CCSD(T)//PBE0-D3(BJ) run on gas-phase reaction Y(SMe)3 → Y(SMe)2 + SMe (remark: not checked against measurements) finished: bond dissociation enthalpy (BDE) at 298 K = 372.9 kJ/mol
DFT-PBEsol run on Pca2_1 Hf0.5Zr0.5O2:(Gd,Ga) with 3.12% Gd and 3.12% Ga on the cation sublattice and 1.56% charge-compensating V_O on the O sublattice, stress-free, single Hf15Zr15GdGaO63 special quasirandom structure, collective polarization reversal through the Pbcm intermediate with oxygen crossing the cation planes (remark: not checked against measurements) finished: switching barrier Eb = 136.0 meV per formula unit, total energy change on polarization reversal with the dopant configuration frozen = 5.4 meV per formula unit, ½ΔP on switching, c-axis component = 67.6 μC cm⁻²
DD-r²SCAN run on 4H-SiC (space group P63mc), interstitial Ti, net spin 0 μB at charge +4 and 1 μB at charge +3 (remark: an unsure charge correction; such values missed their lab check) finished: free-to-bound emission linewidth at 0 K (electron capture in charge state +4) = 0.38 eV
r²SCAN-D4//PBE0-D3(BJ) run on gas-phase reaction Zr(NMe2)4 + H2S → Zr(NMe2)3(SH) + HNMe2 (remark: not checked against measurements) finished: reaction enthalpy ΔHr at T = 298 K = -48.8 kJ/mol
binary-encounter-Bethe (BEB) theory on Hartree-Fock orbitals with an ωB97M-V threshold run on gaseous ZrCl3(dmp), name: trichloro(3-dimethylaminopropyl)zirconium (remark: not checked against measurements; Hartree-Fock's electronic state may differ from DFT's) finished: total ionisation cross section σ_ion for 10 eV electrons = 0.128 Å², total ionisation cross section σ_ion for 12 eV electrons = 0.499 Å², total ionisation cross section σ_ion for 15 eV electrons = 3.07 Å², total ionisation cross section σ_ion for 20 eV electrons = 9.24 Å², total ionisation cross section σ_ion for 30 eV electrons = 18.1 Å², total ionisation cross section σ_ion for 50 eV electrons = 25.7 Å²
DFT-HSE06 run on near-interface regular oxygen atom, a-Al2O3 on a-In3GaZn2O8, 3.2 Å into the amorphous Al2O3 from interface 1, total charge +1, reaction: O-H → H on another O, sought towards the channel's middle (remark: one path at one site in one model; an end point may not be fully relaxed; not checked against measurements) finished: energy barrier from the initial state to the transition state = 0.37 eV, activation energy for the reverse reaction, Ea,r = 0.13 eV, reaction energy (negative = exothermic) = 0.24 eV
RPBE//r²SCAN+rVV10 run on LaF3 (0001), reaction La* + 3 F* + 3 Hacac(g) → La vacancy + La(acac)3(g) + 3 HF(g) at a top La atom (originally bonded to 9 F), A = 1.33 nm² per surface cell (remark: r2SCAN+rVV10 missed its lab check on which materials etch) finished: energy of the overall reaction per atom removed = 3.02 eV
LAK on r²SCAN geometries run on InGaZnO4 (amorphous, low density, 4.75 g/cm³), Ga atom (bonded to 4 O at 1.83 to 1.87 Å) (the lower in coupling of 2 such), defect-free, melt-quenched sample 6 (remark: such values missed their lab check; a learned potential made the glass) finished: ⁷¹Ga C_Q = 9.6 MHz